We ran MS1 on a silver substitutional on palladium (5-fold site) in orthorhombic LaPPd2Sb [Cmme] (substitution level 1/12) and found that its DOS within ~0.4 eV of EF is 0.376 states/eV per atom.

When triclinic BiGe2O10Sb3 [P1] is calculated with DFT (PBEsol), the formation energy is -1.5 eV/atom.

When a gold substitutional on zinc in tetragonal Ag2Cl4Zn [I-4] (substitution level 1/5) is calculated with GW (G₀W₀@r²SCAN), the computed widest band gap in the vicinity of the Fermi level is 2.258 eV and the computed energy separation between the highest filled and lowest empty states is 1.392 eV.

When a zirconium substitutional on lanthanum (next to 3 Rh) in rhombohedral CoLa8Rh3 [R-3m] (substitution level 1/16) is calculated with PET-OMat-S (machine-learned potential), the ΔE_sub is 0.8 eV.

We ran optB88-vdW on BiSbO4 [I41/a] (remark: doubtful: it includes the strain energy of another functional's geometry) and found that its formation energy is -1.5 eV/atom.

We ran DFT (PBEsol) on a bismuth substitutional on silicon in modified spinel O4SiZn2 (substitution level 1/4) (remark: doubtful) and found that its ΔE_sub is 6.4 eV.

When orthorhombic Ag5Ba3 [Cmcm] is calculated with MACE-MPA-0 (machine-learned potential), the VRH shear modulus G is 12.55 GPa, the Hill-averaged Young's modulus is 31.46 GPa, the ν_VRH is 0.253, the longitudinal acoustic velocity (polycrystalline average) is 2.508 km s⁻¹, the transverse wave speed cT in a polycrystalline solid is 1.442 km s⁻¹ and the ΘD (elastic) is 149.1 K.

When Ta2Ti2Cu3 [P3m1] is calculated with EAM (force field), the VRH shear modulus G is 29.45 GPa, the Hill-averaged Young's modulus is 81.66 GPa, the maximum zone-centre phonon frequency ω_max of the modelled cell is 346.6 cm-1, the mixing energy relative to Ta4Cu3 and Ti4Cu3 in the P6/mmm structure is 70.91 meV/atom, the ν_VRH is 0.386 and the longitudinal acoustic velocity (polycrystalline average) is 3.958 km s⁻¹.